| Formula | Space group | Method | Result |
|---|---|---|---|
| LiGeS2 | R-3m | r2SCAN | theoretical density 3.51 g/cm³; energy relative to the most stable decomposition products 159 meV per atom; cohesive energy E_c 3.53 eV/atom; DOS at the Fermi level 0.31 per eV per atom |
| Ta2Mo4C3N3 | Cm | r2SCAN | theoretical density 10.92 g/cm³; energy relative to the most stable decomposition products 10 meV per atom; cohesive energy E_c 6.94 eV/atom; DOS at the Fermi level 0.13 per eV per atom |
| CuCo2O4 | I41/amd | r2SCAN+U | theoretical density 6.31 g/cm³; energy relative to the most stable decomposition products 2 meV per atom |
| CaCuPt2O6 | C2/m | r2SCAN+U | theoretical density 7.34 g/cm³; energy relative to the most stable decomposition products 39 meV per atom |
| Hg2PI | I-42d | PBEsol | theoretical density 7.34 g/cm³; energy relative to the most stable decomposition products 45 meV per atom |
| BeSiP2 | Pna21 | r2SCAN | theoretical density 2.46 g/cm³; energy relative to the most stable decomposition products 13 meV per atom; cohesive energy E_c 4.25 eV/atom |
| Ti4Os3 | I4/mmm | r2SCAN | theoretical density 12.16 g/cm³; energy relative to the most stable decomposition products 7 meV per atom; cohesive energy E_c 6.86 eV/atom; DOS at the Fermi level 0.47 per eV per atom |
| Li2Rh3Al5 | I4/m | PBEsol | theoretical density 5.71 g/cm³; DOS at the Fermi level 0.36 per eV per atom |
| HoRhO3 | P21/m | r2SCAN+U | theoretical density 8.52 g/cm³; energy relative to the most stable decomposition products 51 meV per atom |
| RbCu2VTe4 | Ama2 | r2SCAN | theoretical density 5.22 g/cm³; energy relative to the most stable decomposition products -6 meV per atom; cohesive energy E_c 3.32 eV/atom |
| TiV2 | P-3m1 | r2SCAN+rVV10 | theoretical density 5.55 g/cm³; energy relative to the most stable decomposition products 29 meV per atom; cohesive energy E_c 4.91 eV/atom; DOS at the Fermi level 1.20 per eV per atom |
| Ga2GeAs2 | R3m | r2SCAN | theoretical density 5.27 g/cm³; energy relative to the most stable decomposition products 17 meV per atom; cohesive energy E_c 3.41 eV/atom |